formula	space group	system	theory	remark	result
lanthanum-doped Hf0.5Zr0.5O2 in the polar Pca2_1 phase, La on 12.5% of cation sites with compensating V_O on 3.12% of O sites	-	(001)-oriented film at 0% epitaxial strain, biaxial, one Hf14Zr14La4O62 special quasirandom structure, uniform switching through the Pbcm phase, oxygen ions passing through the cation planes	r2SCAN+rVV10	includes an atom's hop to another site	transition-state cell volume normalized per cation site 34.61 Å3; calculated Eg (at the transition state) 3.38 eV
hydroxylated (-111) face of monoclinic-phase HfO2 bearing 2.3 terminal and 2.3 bridging OH groups per square nanometer	-	Cl atom (bonded to Ge, and to Hf of the surface) of intact adsorbed GeCl4, at a coverage of 0.76/nm²	r2SCAN+rVV10	at best metastable, as a reacted form is lower	chlorine–germanium bond length 2.42 angstrom; length of the Cl-Hf bond to the substrate 2.54 angstrom; z − z(top heavy atom of the adsorbate-free surface) 1.0 angstrom
gas-phase protolysis RhCp(CO)2 + CH3C(O)OH → Rh(CH3C(O)O)(CO)2 + CpH	-	-	PW6B95-D3(BJ)//ωB97X-D3(BJ)	the same calculation in ωB97M-V missed its lab check on activation energies; part of the path wasn't followed, so the barrier may be higher	enthalpy of activation at 298 K (singlet pathway, from separated reactants) 97.8 kJ/mol
clean GaN(10-10) with adsorbed SiH3(NiPr2)	-	coverage 1.01 per nm², reacted: split into SiC6H16N (on Ga and N) and H (on Ga), 1 Si-H bond opened	HSE06-D3//r2SCAN+rVV10	not checked against measurements; other products may be lower	energy of reactive adsorption from the gas phase, negative for exothermic adsorption -3.48 eV
NF3 on H-terminated Si(110), all top-layer Si dangling bonds capped by H	-	not dissociated, surface concentration 0.80E14 cm-2	HSE06-D3//r2SCAN+rVV10	not checked against measurements; at best metastable, as a reacted form is lower in r2SCAN+rVV10	binding energy to the surface (negative if bound) -0.11 eV
anatase-type TiO2 with Ti-site co-doping by 1 Gd and 1 Ta per 16 formula units	-	lowest-energy config. found, stress σ = 0, s.g. P1, ideal anatase axes a ≤ b	LDA	the same calculation in PBEsol on the r2SCAN+rVV10 structure missed its lab check	optical relative permittivity parallel to a 6.51; ion-clamped dielectric constant along b 6.44; c-axis electronic dielectric constant 5.89
3C-silicon carbide	F-43m	substitutional iron impurity at the silicon site, total magnetic moment 3 μB for q = +1 and 4 μB for q = 0	HISS	such barriers missed their lab check, and real ones can be far lower	non-radiative hole-capture barrier by Marcus theory, starting from charge state 0 0.07 eV
amorphous indium gallium oxide with an atomic In:Ga ratio of 2:1	-	O atom (bonded to 2 In and 2 Ga; 3.15 Å from the defect) at an O vacancy (charge 0; the missing O was bonded to 2 In and 1 Ga; nearest metals Ga at 1.5 Å, In at 1.9 Å, In at 2.4 Å, In at 3.2 Å and Ga at 3.3 Å)	HSE06 on r2SCAN geometries	such values missed their lab check; a learned potential made the glass	¹⁷O quadrupole coupling C_Q (eQV_zz/h) 4.96 MHz
the third transition state in the aqueous cleavage of the Si-N bond of SiF3-N(SiH3)2 (a cluster model of silicon nitride) by HF2⁻	-	no further explicit waters, etchant at 1 mol/L, associative path; at this point: Si-N breaks	ωB97M-V/SMD//B3LYP-D4	-	IAO atomic charge at the Si centre 2.08 e; IAO charge on the leaving N -1.19 e
H3O⁺-assisted hydrolysis of MoO2(OH)–OMoO2OH (a cluster mimicking MoO3) at the Mo–O bond in water	-	microsolvated by 4 additional H2O, c(etchant) = 1 mol/L, bond hydrolysis	r2SCAN-D4/SMD//B3LYP-D4	this method missed its lab check; the metal has fewer neighbors than in many solids, so may react far more easily than its film; the metal may hold too few waters; ωB97M-V's barriers on metals are below measured ones; forms with a further bridge, which can be much lower, were left out	effective activation Gibbs energy at 25 °C (maximum rise above the lowest preceding minimum, reactants included) 48.4 kJ/mol; log10 of the per-bond transition state theory rate in s⁻¹ at 25 °C in 1 M etchant 4.3
single molybdenum adatom on aluminum (111) subjected to 1.5% in-plane biaxial compression	-	-	transition-state theory on r2SCAN+rVV10	not checked against measurements; a lower site may have been missed; functionals disagree on its spin; the prefactor is assumed, and may be tenfold off	kex per path, adatom ↔ surface atom (T = 25 °C) 3.9 s⁻¹; kex per path, adatom ↔ surface atom (T = 100 °C) 970 s⁻¹; kex per path, adatom ↔ surface atom (T = 250 °C) 530000 s⁻¹; kex per path, adatom ↔ surface atom (T = 400 °C) 1.7e+07 s⁻¹
amorphous indium zinc oxide with an atomic In:Zn ratio of 1:1	-	In atom (bonded to 6 O; 2.84 Å from the defect) at interstitial H (charge -1; as a hydroxyl; nearest metals In at 2.5 Å, In at 2.7 Å, In at 2.8 Å, In at 2.8 Å and In at 3.1 Å)	r²SCAN	such values missed their lab check, which had only other elements; a learned potential made the glass; it may ionize in a larger cell; metals trap two of the electrons, and in HSE06 such forms are almost never as stable as charge +1	QCC C_Q for In-115 183 MHz; quadrupolar asymmetry parameter ηQ 0.26